## AuSn3Nb8C4 (Imm2)
r2SCAN results
Sn–neighbour distance averaged over the 12 closest atoms: 3.101 Å

## SnGaInPt3La3 (Pm)
r2SCAN results
Sn–neighbour distance averaged over the 12 closest atoms: 3.213 Å
Ga–neighbour distance averaged over the 12 closest atoms: 3.145 Å

## SnAl2Zn3Zr2 (F222)
r2SCAN results
Sn–neighbour distance averaged over the 12 closest atoms: 2.926 Å

## Ni5In2Sn (Cmmm)
r2SCAN results
Sn–neighbour distance averaged over the 12 closest atoms: 2.761 Å